Computed values

Formula	Space group	System	Method	Remark	Surface energy [J m⁻²]
KGeF3 (100)	No. 11	d_slab = 13.5 Å	r²SCAN+SOC	doubtful: it includes the strain energy of another functional's geometry	0.2
IrPtGe2 (010)	No. 11	d_slab = 3.7 Å	GGA-PBEsol	-	1.2
Hf2FeCu (110)	No. 225	d_slab = 8.9 Å	r²SCAN+rVV10	doubtful: it includes the strain energy of another functional's geometry	2.2
PbSnSSe (010)	No. 8	d_slab = 10.6 Å	r²SCAN	-	0.4
VB3	C2/m	(001) surface, 11.0 Å film	HSE06	doubtful: it includes the strain energy of another functional's geometry	4.0
HfTeH2	R3m	(11-20) surface, 7.1 Å film	LAK	doubtful: it includes the strain energy of another functional's geometry	0.4
Ti4Co5Ag (110)	No. 123	d_slab = 4.2 Å	r²SCAN	-	1.9
NiZn13	C2/m	(110) surface, 12.0 Å film	r²SCAN	-	1.0
CsPbTlCl6 (11-20)	No. 149	d_slab = 14.4 Å	HSE06	-	0.1
NbWMo3 (100)	No. 107	d_slab = 11.1 Å	PET-MAD-S 1.6 (machine-learned potential)	-	3.4
Ta2Ru3Al	P4/mmm	(101) surface, 11.8 Å film	PET-MAD-S 1.6 (machine-learned potential)	-	3.0
Ca4PtAu (101)	No. 123	d_slab = 16.2 Å	vdW-DF-C09	-	0.8